Calculated properties

| Compound | Symmetry | Case | Functional | Remark | Substitution energy [eV] |
|---|---|---|---|---|---|
| γ-gallium selenide | - | Sc_Ga defect (site 2 of 2), 1 in 14 | DFT (LDA) | doubtful: it includes the strain energy of another functional's geometry | -0.80 |
| MgCu2SiS4 | Pmn21 | Ge substituting for Si, 1 in 4 | DFT-PBEsol | - | 0.93 |
| Ga3Bi | P4mm | Sb substituting for Bi, 1 in 8 | SG4 | doubtful: it includes the strain energy of another functional's geometry | 0.00 |
| Al3CuP2Se2 | No. 115 | S_P defect, 1 in 8 | DFT (r2SCAN) | - | 0.64 |
| In7P2As4Sb | No. 8 | Si_In defect (site 7 of 7), 1 in 21 | TM | doubtful: it includes the strain energy of another functional's geometry | 1.05 |
| beta-magnesium molybdate | - | Ga_Mg defect (site 1 of 2), 1 in 8 | DFT-PBEsol | - | 3.87 |
| In6Se3S5 | R3m | Pb substituting for In (next to 4 S), 1 in 12 | r²SCAN+SOC | doubtful: it includes the strain energy of another functional's geometry | -0.04 |
| In3Pt2Ca3 | No. 157 | Ir_Pt defect, 1 in 6 | DFT (LDA) | doubtful: it includes the strain energy of another functional's geometry | 1.29 |
| Nb3B2 | P4/mbm | Zn substituting for Nb (12-fold site), 1 in 18 | hybrid DFT (HSE06) | doubtful: it includes the strain energy of another functional's geometry | 1.21 |
| C40 CrSi2 | P6222 | S substituting for Si, 1 in 18 | hybrid DFT (HSE06) | doubtful: it includes the strain energy of another functional's geometry | 3.42 |
| Pd3In7 | Im-3m | As substituting for Pd, 1 in 12 | rev-vdW-DF2 | doubtful: it includes the strain energy of another functional's geometry | 1.87 |
| Cd2ZnTe3 | Cc | As substituting for Te (site 2 of 3), 1 in 18 | DFT (r2SCAN) | doubtful | 1.50 |